Computed values

## ScRhCu₄ [No. 216]
DFT (PBEsol) results
density of states within about 0.4 eV of the Fermi level: 0.622 states/eV per atom

## ScInW2O8 [P-3m1], neutral O vacancy (1-fold site), 36-atom cell, from the pure elements
r2SCAN meta-GGA results
formation energy: 4.94 eV

## AgFeI4 [I-4]
DFT (PBEsol) results
remark: not the ground state
computed gap between filled and empty levels: 0.000 eV

## ruthenium(III) iodide (RuI₃) [No. 162]
r²SCAN+D3(BJ) results
net magnetic moment: 0.25 μB per atom

## CaTiSb₂ [No. 166], Ga incorporated on the Ti sublattice (GaTi), 1 out of 7
r2SCAN meta-GGA results
density of states within about 0.4 eV of the Fermi level: 0.394 states/eV per atom

## ordered BaGa₁.₅Al₀.₅ [No. 69], La incorporated on the Ba sublattice (LaBa) (next to 4 Al and 8 Ga), 1 out of 8
OFR2 results
density of states within about 0.4 eV of the Fermi level: 0.617 states/eV per atom

## (112̄0) CePdSb surface [No. 194], film 9.1 angstroms in thickness
DFT (PBEsol) results
work function: 3.75 eV

## Ca2AuGe2 [C2/m], (010) surface, 4.4 Å film
DFT (PBEsol) results
density of states within about 0.2 eV of the Fermi level: 0.668 states/eV per atom